Computed values

Pd4Ti2HfAs4 (space group Pm) was studied in r²SCAN+SOC (remark: The undoped crystal's own electrons and holes change the coefficient by 10 μV/K or more up to 10²⁰ per cm³ at 300 K, up to 10²¹ at 600 K and up to 10²¹ at 900 K, and the second set's often at heavier doping and lower temperature too. Those values, of which some even have their sign reversed, hang on the overlap, and on giving electrons and holes the same relaxation time. r2SCAN can close a real gap. HSE06 gives these bands no gap), where its intrinsic Seebeck coefficient at 300 K with DOS scattering equals 27 μV/K, its intrinsic Seebeck coefficient at 600 K with DOS scattering equals 39 μV/K and its intrinsic Seebeck coefficient at 900 K with DOS scattering equals 48 μV/K.

CuCoPtS4 (space group Imma) was studied in r²SCAN+SOC (remark: The undoped crystal's own electrons and holes change the coefficient by 10 μV/K or more up to 10¹⁹ per cm³ at 600 K and up to 10²⁰ at 900 K, and the second set's often at heavier doping and lower temperature too. Those values, of which some even have their sign reversed, hang on the gap, and on giving electrons and holes the same relaxation time. r2SCAN usually makes a gap too narrow. HSE06 gives these bands a gap of 1.16 eV), where its intrinsic Seebeck coefficient at 600 K with DOS scattering equals -523 μV/K and its intrinsic Seebeck coefficient at 900 K with DOS scattering equals -362 μV/K.

Within r²SCAN+SOC, CuBiSF2 (space group Cmcm) is found to have an intrinsic Seebeck coefficient at 900 K with DOS scattering of -867 μV/K.

Within HSE06+SOC, Cu2MgSiTe4 (space group I-42m) is found to have an intrinsic Seebeck coefficient at 900 K with DOS scattering of -34 μV/K.

LuHCl (space group R-3m) was studied in r²SCAN+SOC (remark: The undoped crystal's own electrons and holes change the coefficient by 10 μV/K or more up to 10²⁰ per cm³ at 300 K, up to 10²⁰ at 600 K and up to 10²⁰ at 900 K, and the second set's often at heavier doping and lower temperature too. Those values, of which some even have their sign reversed, hang on the overlap, and on giving electrons and holes the same relaxation time. r2SCAN can close a real gap. HSE06 gives these bands no gap), where its intrinsic Seebeck coefficient at 300 K with DOS scattering equals 46 μV/K, its intrinsic Seebeck coefficient at 600 K with DOS scattering equals 90 μV/K and its intrinsic Seebeck coefficient at 900 K with DOS scattering equals 89 μV/K.

Within r²SCAN+SOC, ZnCu2SiTe3S (space group Cm) (remark: The undoped crystal's own electrons and holes change the coefficient by 10 μV/K or more up to 10¹⁸ per cm³ at 600 K and up to 10¹⁹ at 900 K, and the second set's often at heavier doping and lower temperature too. Those values, of which some even have their sign reversed, hang on the gap, and on giving electrons and holes the same relaxation time. r2SCAN usually makes a gap too narrow. HSE06 gives these bands a gap of 1.02 eV) is found to have an intrinsic Seebeck coefficient at 300 K with DOS scattering of -470 μV/K, an intrinsic Seebeck coefficient at 600 K with DOS scattering of -339 μV/K and an intrinsic Seebeck coefficient at 900 K with DOS scattering of -263 μV/K.

ThSe3 (space group P2_1/m) was studied in r²SCAN+SOC (remark: The undoped crystal's own electrons and holes change the coefficient by 10 μV/K or more up to 10¹⁸ per cm³ at 900 K, and the second set's often at heavier doping and lower temperature too. Those values hang on the gap, and on giving electrons and holes the same relaxation time. r2SCAN usually makes a gap too narrow. HSE06 gives these bands a gap of 2.04 eV), where its intrinsic Seebeck coefficient at 900 K with DOS scattering equals -837 μV/K.

Within HSE06+SOC, ZnCd2Te2Se (space group Cmc2_1) is found to have an intrinsic Seebeck coefficient at 900 K with DOS scattering of -859 μV/K.

Within r²SCAN+SOC, BaB6 (space group Pm-3m) (remark: The undoped crystal's own electrons and holes change the coefficient by 10 μV/K or more up to 10¹⁹ per cm³ at 300 K, up to 10²⁰ at 600 K and up to 10²⁰ at 900 K, and the second set's often at heavier doping and lower temperature too. Those values, of which some even have their sign reversed, hang on the gap, and on giving electrons and holes the same relaxation time. r2SCAN usually makes a gap too narrow. HSE06 gives these bands a gap of 0.40 eV) is found to have an intrinsic Seebeck coefficient at 300 K with DOS scattering of -80 μV/K, an intrinsic Seebeck coefficient at 600 K with DOS scattering of -90 μV/K and an intrinsic Seebeck coefficient at 900 K with DOS scattering of -97 μV/K.

Within r²SCAN+SOC, 2H-MoSeS (space group P6_3mc) (remark: The undoped crystal's own electrons and holes change the coefficient by 10 μV/K or more up to 10¹⁸ per cm³ at 900 K, and the second set's often at heavier doping and lower temperature too. Those values hang on the gap, and on giving electrons and holes the same relaxation time. r2SCAN usually makes a gap too narrow. HSE06 gives these bands a gap of 1.35 eV) is found to have an intrinsic Seebeck coefficient at 600 K with DOS scattering of 538 μV/K and an intrinsic Seebeck coefficient at 900 K with DOS scattering of 410 μV/K.

Within r²SCAN+SOC, LuCuS2 (space group P3m1) is found to have an intrinsic Seebeck coefficient at 900 K with DOS scattering of 188 μV/K.

SnZnLi2 (space group Fm-3m) was studied in HSE06+SOC, where its intrinsic Seebeck coefficient at 300 K with DOS scattering equals 1 μV/K, its intrinsic Seebeck coefficient at 600 K with DOS scattering equals 2 μV/K and its intrinsic Seebeck coefficient at 900 K with DOS scattering equals 2 μV/K.

Ga2CuAsSe2 (space group I-4m2) was studied in HSE06+SOC, where its intrinsic Seebeck coefficient at 600 K with DOS scattering equals -693 μV/K and its intrinsic Seebeck coefficient at 900 K with DOS scattering equals -455 μV/K.

Within HSE06+SOC, CuBiSCl2 (space group Cmcm) is found to have an intrinsic Seebeck coefficient at 600 K with DOS scattering of -904 μV/K and an intrinsic Seebeck coefficient at 900 K with DOS scattering of -620 μV/K.

Within HSE06+SOC, AuSnAs (space group C2) is found to have an intrinsic Seebeck coefficient at 300 K with DOS scattering of 100 μV/K, an intrinsic Seebeck coefficient at 600 K with DOS scattering of 69 μV/K and an intrinsic Seebeck coefficient at 900 K with DOS scattering of 52 μV/K.

Ir2BaB2 (space group I4/mmm) was studied in r²SCAN+SOC (remark: The undoped crystal's own electrons and holes change the coefficient by 10 μV/K or more up to 10²¹ per cm³ at 300 K, up to 10²¹ at 600 K and up to 10²¹ at 900 K, and the second set's often at heavier doping and lower temperature too. Those values hang on the overlap, and on giving electrons and holes the same relaxation time. r2SCAN can close a real gap. HSE06 gives these bands no gap), where its intrinsic Seebeck coefficient at 300 K with DOS scattering equals 3 μV/K, its intrinsic Seebeck coefficient at 600 K with DOS scattering equals 7 μV/K and its intrinsic Seebeck coefficient at 900 K with DOS scattering equals 9 μV/K.

marcasite-type RuAs2 (space group Pnnm) was studied in r²SCAN+SOC (remark: The undoped crystal's own electrons and holes change the coefficient by 10 μV/K or more up to 10¹⁸ per cm³ at 600 K and up to 10²⁰ at 900 K, and the second set's often at heavier doping and lower temperature too. Those values hang on the gap, and on giving electrons and holes the same relaxation time. r2SCAN usually makes a gap too narrow. HSE06 gives these bands a gap of 0.97 eV), where its intrinsic Seebeck coefficient at 300 K with DOS scattering equals 422 μV/K, its intrinsic Seebeck coefficient at 600 K with DOS scattering equals -81 μV/K and its intrinsic Seebeck coefficient at 900 K with DOS scattering equals -169 μV/K.

Pd2Ni2TiZrHfAs4 (space group Pm) was studied in HSE06+SOC, where its intrinsic Seebeck coefficient at 300 K with DOS scattering equals 5 μV/K, its intrinsic Seebeck coefficient at 600 K with DOS scattering equals -2 μV/K and its intrinsic Seebeck coefficient at 900 K with DOS scattering equals 2 μV/K.

Within HSE06+SOC, NaCl-type SnSe is found to have an intrinsic Seebeck coefficient at 300 K with DOS scattering of -36 μV/K, an intrinsic Seebeck coefficient at 600 K with DOS scattering of -1 μV/K and an intrinsic Seebeck coefficient at 900 K with DOS scattering of 6 μV/K.

CuSrSb (space group P6_3/mmc) was studied in r²SCAN+SOC (remark: The undoped crystal's own electrons and holes change the coefficient by 10 μV/K or more up to 10¹⁹ per cm³ at 300 K, up to 10¹⁹ at 600 K and up to 10²⁰ at 900 K, and the second set's often at heavier doping and lower temperature too. Those values hang on the overlap, and on giving electrons and holes the same relaxation time. r2SCAN can close a real gap. HSE06 gives these bands a gap of 0.23 eV), where its intrinsic Seebeck coefficient at 300 K with DOS scattering equals 51 μV/K, its intrinsic Seebeck coefficient at 600 K with DOS scattering equals 42 μV/K and its intrinsic Seebeck coefficient at 900 K with DOS scattering equals 43 μV/K.

CaZn2N2 (space group P-3m1) was studied in r²SCAN+SOC, where its intrinsic Seebeck coefficient at 600 K with DOS scattering equals -936 μV/K and its intrinsic Seebeck coefficient at 900 K with DOS scattering equals -621 μV/K.

BeNaSb (space group P6_3/mmc) was studied in r²SCAN+SOC (remark: The undoped crystal's own electrons and holes change the coefficient by 10 μV/K or more up to 10¹⁸ per cm³ at 900 K, and the second set's often at heavier doping and lower temperature too. Those values hang on the gap, and on giving electrons and holes the same relaxation time. r2SCAN usually makes a gap too narrow. HSE06 gives these bands a gap of 1.28 eV), where its intrinsic Seebeck coefficient at 600 K with DOS scattering equals 750 μV/K and its intrinsic Seebeck coefficient at 900 K with DOS scattering equals 494 μV/K.

rock-salt BiTb was studied in r²SCAN+SOC (remark: The undoped crystal's own electrons and holes change the coefficient by 10 μV/K or more up to 10²¹ per cm³ at 300 K, up to 10²¹ at 600 K and up to 10²¹ at 900 K, and the second set's often at heavier doping and lower temperature too. Those values, of which some even have their sign reversed, hang on the overlap, and on giving electrons and holes the same relaxation time. r2SCAN can close a real gap. In the DFT code and without spin-orbit coupling, HSE06 gives these bands no gap), where its intrinsic Seebeck coefficient at 300 K with DOS scattering equals 0 μV/K, its intrinsic Seebeck coefficient at 600 K with DOS scattering equals 1 μV/K and its intrinsic Seebeck coefficient at 900 K with DOS scattering equals 1 μV/K.

Within r²SCAN+SOC, CuAgSr2Se2F2 (space group P-4m2) is found to have an intrinsic Seebeck coefficient at 900 K with DOS scattering of -818 μV/K.